{"compound": "non-crystalline In–Ga–Zn oxide with [In]:[Ga]:[Zn] = 1:1:2", "system": "O atom (bonded to 2 In and 2 Zn; 2.96 Å from the defect) at an O vacancy holding one H (charge -1; as H on metal; the missing O was bonded to 1 In and 2 Zn; nearest metals Zn at 1.9 Å, Zn at 2.3 Å, Zn at 2.9 Å, In at 2.9 Å and Zn at 3.3 Å)", "method": "r²SCAN", "remark": "not checked against measurements; a learned potential made the glass; it may ionize in a larger cell; metals trap two of the electrons, and in HSE06 such forms are almost never as stable as charge +1; includes a lasting rearrangement of the glass; without the cell's charged background, about 0.2 eV higher per unit of positive charge; with the core hole its sign may differ", "initial-state O 1s binding-energy shift (relative to its element's mean in the defect-free film) [eV]": -0.04, "initial-state O 1s binding-energy shift (relative to the same atom without the defect) [eV]": 0.12}
{"compound": "β-Si3N4(0001) with 6.0 NH2 and 6.0 NH per nm², after adsorbing 4.0 HCl per nm²", "system": "removal of one surface atom as SiCl4(g), 1.50 nm² cell", "method": "HSE06//r2SCAN+rVV10", "remark": "not checked against measurements; an upper bound", "removal energy (at the easiest site found, with any ligands taken from the surface) [eV]": 3.36}
{"compound": "fluorinated m-HfO2(-111) with 18.3 F/nm²", "system": "reaction Hf(acac)4* → Hf vacancy + Hf(acac)4(g) at a top Hf atom (originally bonded to already come out onto the surface, 6.3 Å from its site, and has 6 F), in a rebuilt form of the surface, 1.31 nm² cell", "method": "r2SCAN+rVV10", "remark": "not checked against measurements; a state may be metastable; crowded by its periodic images; the surface has many rebuilt forms, and lower ones may exist; the surface is metastable, as it has a lower form", "desorption energy of the etch product [eV]": 4.01}
{"compound": "HCOO adsorbed on Mo(110) precovered with 8.9 Cl per nm²", "system": "1.12 nm² cell", "method": "rev-vdW-DF2", "remark": "the layer rearranges into a higher form than its reference, and a lower one may exist", "shortest bond from adsorbate O to surface Mo [Å]": 2.15, "longest O-C bond length within the adsorbate [Å]": 1.39, "C-H bond length within the adsorbate [Å]": 1.11}